DFT results

When the (100) CsCl-type RhBe surface is calculated with DFT (PBE), the specific surface energy is 2.31 J/m².
We ran DFT (PBE) on the (100) NaCl-type LaAs surface and found that its specific surface energy is 0.56 J/m².
We ran r2SCAN+rVV10 on the (102) surface of LaNi2Si2 (I4/mmm) (no spin) and found that its specific surface energy is 1.61 J/m².
When the (100) orthorhombic BaCu4Al surface (Cmmm, No. 65) is calculated with r2SCAN meta-GGA, the specific surface energy is 0.85 J/m².
When the (11-20) trigonal CsTa3Se6 surface (P31m, No. 157) is calculated with DFT (PBE), the specific surface energy is 0.17 J/m².
We ran r2SCAN meta-GGA on the (001) surface of Ca4IrAl3Si2 (Amm2) and found that its specific surface energy is 0.57 J/m².
We ran r2SCAN+rVV10 on the (100) orthorhombic Ba3PdO surface (Pnma, No. 62) and found that its specific surface energy is 0.46 J/m².
When the (111) orthorhombic IrB3S3 surface (Cmc21, No. 36) is calculated with r2SCAN meta-GGA (remark: may be polar), the specific surface energy is 1.04 J/m².
When the (110) surface of CsRh4Pb4 (I4/m) is calculated with DFT (PBE), the specific surface energy is 0.61 J/m².
When the (111) orthorhombic YNiIr2B2 surface (Cmmm, No. 65) (spin-unpolarized) is calculated with r2SCAN meta-GGA, the specific surface energy is 1.99 J/m².
When the (10-10) ε-TaN surface (P-62m, No. 189) is calculated with r2SCAN+rVV10, the specific surface energy is 3.63 J/m².
We ran DFT (PBE) on the (211) cubic Ca3AuN surface (Pm-3m, No. 221) and found that its specific surface energy is 0.74 J/m².
When the (102) monoclinic RhIrO3 surface (P21/c, No. 14) is calculated with r2SCAN meta-GGA, the specific surface energy is 1.65 J/m².
When the (113) tetragonal Zr2Ir9Pt4Al5 surface (P4/mmm, No. 123) is calculated with r2SCAN meta-GGA, the specific surface energy is 2.37 J/m².
We ran r2SCAN meta-GGA on the (001) surface of MgF2 (Pbcn) and found that its specific surface energy is 0.90 J/m².
We ran r2SCAN+rVV10 on the (001) surface of RbNbO3 (P4mm) (remark: may be polar) and found that its specific surface energy is 1.40 J/m².
When the (100) monoclinic Cs3TeI surface (P21/m, No. 11) is calculated with r2SCAN+rVV10, the specific surface energy is 0.17 J/m².
When the (0001) trigonal CeZr2Mo6 surface (P-3m1, No. 164) (alternative slab cut) is calculated with DFT (PBE), the specific surface energy is 1.82 J/m².
When the (100) monoclinic Ba2Ni2Ga3Si surface (Cm, No. 8) (spin-unpolarized) is calculated with r2SCAN meta-GGA, the specific surface energy is 0.65 J/m².
We ran DFT (PBE) on the (001) monoclinic NaYTa2N4 surface (P2/m, No. 10) and found that its specific surface energy is 1.35 J/m².
We ran r2SCAN+rVV10 on the (001) tetragonal RaCaSbH surface (P4/nmm, No. 129) and found that its specific surface energy is 0.32 J/m².
When the (114) tetragonal BaAg2Al2 surface (I4/mmm, No. 139) is calculated with DFT (PBE), the specific surface energy is 0.71 J/m².
When the (1-10) surface of PtSi51 (P1) is calculated with r2SCAN meta-GGA, the specific surface energy is 1.62 J/m².
We ran DFT (PBE) on the (111) surface of YPb2 (Cmcm) and found that its specific surface energy is 0.68 J/m².